| Formula | Case | Theory | Remark | Result |
|---|---|---|---|---|
| Al(Me-amd)(CH₃)₂* dissociation into Al(Me-amd)(CH₃)* and CH₃* on Al/Ni-terminated NiAl(110) | Me-amd: N,N'-dimethylacetamidinate | harmonic transition-state theory on RPBE//rev-vdW-DF2 | - | log10 of the backward rate constant in s⁻¹ (300 °C, per site at unit coverages) 9.3; log10 of the reaction probability per collision from the gas (300 °C) -13.7 |
| (0001)-oriented wurtzite-type Al₀.₇₅Sc₀.₂₅N between Ti-terminated TiB₂(0001) electrodes at zero bias | 8 cation planes thick, ordered alloy with zigzag chains of the rarer cation, AlB2-type TiB2 strained to fit the film, abrupt single-domain model, planes counted from the interface that the polarization points away from | r2SCAN+rVV10 | not checked against measurements; the electrode is strained by up to 6.8% | out-of-plane polar cation-anion offset in cation plane 7 0.56 Å; out-of-plane polar cation-anion offset in cation plane 8 0.53 Å |